[PET-OMAD-S+D3(BJ) (machine-learned potential)] (010) orthorhombic YAsSe surface in Pnma, orthorhombic, thickness t = 3.9 Å: surface energy σ = 1.1 J/m^2
[HSEsol] Y8FeGa2 in C2/m, (110) surface, 4.8 Å film (remark: doubtful: it includes the strain energy of another functional's geometry): surface energy σ = 1.0 J/m^2
[PBEsol] hexagonal Zr2VC (zirconium vanadium carbide) in P63/mmc, hexagonal, (10-10) slab, thickness t = 11.1 Å (remark: doubtful: the cell, or its vacuum, may be too small for this result): surface energy σ = 1.6 J/m^2
[BEEF-vdW] monoclinic Ba2LaNbO6 (barium lanthanum niobium oxide) in C2/m, monoclinic, Sn_Nb, 25% Sn doping: net spin magnetization integrated over the cell = 1 μ_B, largest local magnetic moment (spin contribution) = 0.076 μ_B
[r2SCAN-L] orthorhombic Ti-Ni-Al compound Ti4NiAl7 in Immm, orthorhombic (remark: doubtful: it includes the strain energy of another functional's geometry): E_f = -0.5 eV per atom
[HISS] (010) monoclinic MoSi3C4 surface in Cm, monoclinic, thickness t = 7.7 Å: work function Φ = 4.6 eV
[N12-SX] (11-20) trigonal Al3InAs3Sb surface in P3m1, trigonal, thickness t = 4.2 Å: theoretical electronic band gap = 2.5 eV
[MACE-MPA-0 (machine-learned potential)] hexagonal Mg2Al3B10 (magnesium aluminum boride) in P6/mmm, hexagonal: E_f = -0.2 eV per atom
[r²SCAN] hexagonal Y3RuIn3Ge2 (yttrium ruthenium indium germanide) in P-62m, hexagonal, (10-10) slab, thickness t = 12.5 Å: density of states within about 0.2 eV of the Fermi energy = 0.478 states/eV per atom
[HSE06] orthorhombic Li-Cu-Ag-Zn compound LiCuAg3Zn4 in Imm2, orthorhombic: V/N = 15 Å³ per atom
[MACE-MPA-0 (machine-learned potential)] rhombohedral Mn-Bi compound Mn2Bi3 in R-3c, rhombohedral: elastic stiffness c44 = 31.22 GPa, VRH Poisson's ratio = 0.313, isotropic aggregate V_P = 2.863 km/s, v_t (polycrystal) = 1.495 km/s, θ_D^el = 169.9 K
[TM] tetragonal SrInAlTe4 (strontium indium aluminum telluride) in P4/nbm, tetragonal, (100) slab, thickness t = 12.4 Å: ionisation energy = 5.6 eV
[HSE06] AcGaF6 in R-3m, (11-20) surface, 10.7 Å film: surface energy σ = 0.3 J/m^2
[PBEsol] tetragonal La-Y-Ni compound La2YNi in P4mm, tetragonal: minimum optical phonon frequency ω_min at the Γ point (imaginary modes negative) = 49.68 1/cm
[HSE06] orthorhombic MgCd2S3 (magnesium cadmium sulfide) in Immm, orthorhombic: a = 3.801 Å, b lattice parameter = 5.376 Å, c-axis length = 11.42 Å, density ρ = 4.915 g/cm^3, mean nearest-neighbour distance = 2.661 Å, smallest interatomic separation = 2.633 Å
[LDA] tetragonal RuIrO4 (ruthenium iridium oxide) in I41md, tetragonal, (110) slab, thickness t = 8.9 Å: work function Φ = 5.9 eV
[r2SCAN+rVV10] tetragonal NiRbC2N2Br in I4/mmm, tetragonal, neutral V_Ni (next to 4 N), 28-atom cell, chemical potentials of the pure elements (remark: doubtful: the cell isn't fully relaxed): E_form = 4.1 eV
[HSE06] RbCaVCl6 in P312: theoretical HOMO-LUMO gap = 2.843 eV, largest local magnetic moment (spin contribution) = 1.767 μ_B
[PBEsol] (010) monoclinic Al3InP2As2 surface in Cm, monoclinic, thickness t = 8.0 Å: ionisation energy = 5.5 eV
[HSEsol] MgCdHgTe3 in Cm, (010) surface, 4.6 Å film: EA = 3.3 eV
[PBEsol] orthorhombic Co2Si (cobalt silicide) in Pnma, orthorhombic, Ni_Si, substituted fraction x = 1/8: density of states within about 0.4 eV of the Fermi energy = 1.076 states/eV per atom, spin polarisation near the Fermi level = -20.07 %, net spin magnetization integrated over the cell = 8.869 μ_B, largest local magnetic moment (spin contribution) = 0.932 μ_B
[r2SCAN+SOC] trigonal WMo5N3 (tungsten molybdenum nitride) in P3m1, trigonal, neutral Mo_W, 36-atom cell, chemical potentials of the pure elements: E_form = -0.3 eV
[PBEsol] tetragonal Ca2AlO4 (calcium aluminum oxide) in I4/mmm, tetragonal, Zn_Al, substituted fraction x = 1/5: density of states within about 0.4 eV of the Fermi energy = 0.583 states/eV per atom
[vdW-DF3-opt1] hexagonal Ni2La2GeAs in P-6m2, hexagonal, Sr_La, substituted fraction x = 1/8: density of states within about 0.4 eV of the Fermi energy = 0.733 states/eV per atom
[OFR2] TaVN in P3m1, neutral V vacancy, 27-atom cell, from the pure elements (remark: doubtful: it includes the strain energy of another functional's geometry): E_form = 2.6 eV
[r²SCAN] monoclinic Ca-Pt-Sn compound Ca2Pt2Sn in C2/m, monoclinic, In_Sn, substituted fraction x = 1/6: density of states within about 0.4 eV of the Fermi energy = 0.438 states/eV per atom
[PET-OMAD-S (machine-learned potential)] monoclinic Zr2Hf3S4Se6 in Cm, monoclinic (remark: doubtful: it includes the strain energy of another functional's geometry): E_f = -1.4 eV per atom
[PBEsol] monoclinic In3Zn6Y2LaMg3 in C2, monoclinic: density of states within about 0.4 eV of the Fermi energy = 0.500 states/eV per atom, E_mix (ref. MgLaZn2In and MgYZn2In, both F222) = 1.629 meV/atom
[r²SCAN] IrB in Pnma (remark: doubtful: it includes the strain energy of another functional's geometry): E_f = -0.3 eV per atom
[HSE06] hexagonal MnLa4OS6 in P63mc, hexagonal, neutral V_S (5-fold site), simulation box of 24 atoms (remark: not the ground state; doubtful): theoretical largest eigenvalue gap in the neighborhood of the Fermi level = 1.684 eV
[r²SCAN] orthorhombic FeTi2O5 (iron titanium oxide) in Cmcm, orthorhombic, neutral O_i, simulation box of 48 atoms: theoretical largest eigenvalue gap in the neighborhood of the Fermi level = 0.838 eV, theoretical HOMO-LUMO gap = 0.000 eV
[rSCAN] trigonal Ba3AsPS8 in P3m1, trigonal: directionally averaged hole effective mass (harmonic mean) = 0.817 m_e, median of the optical transition energies = 6.661 eV